Computed values

With DFT-HSE06, we obtain for SrAgAsS4 (I-4) a calculated electronic band gap of 3.1 eV.